Calculated properties

When a vacancy–Ca defect pair (Va_O–Ca_Zr) in m-zirconium dioxide (charge -1, spin 1/2, on the O site with 3 Zr at a mean 2.09 Å, about C1 symmetry, nucleus: Zr with 6 O at 2.04 to 2.26 Å, with the most spin) is calculated with DD-PBE0 on HSE06 geometries (remark: not checked against measurements), the quadrupole coupling eQVzz/h of ⁹¹Zr is -48.3 MHz. When a H–Al defect pair (H_i–Al_Hf) in HfZrO4 (HZO) in Pc (polar orthorhombic phase, Hf and Zr in alternate (001) planes, charge -1, spin 1/2, about C1 symmetry, nucleus: Zr with 7 O at 2.06 to 2.48 Å, with the most spin) is calculated with HSE (remark: not checked against measurements; this charge is never the stable one), the quadrupole coupling eQVzz/h of ⁹¹Zr is 46.4 MHz and the field-gradient asymmetry η is 0.80.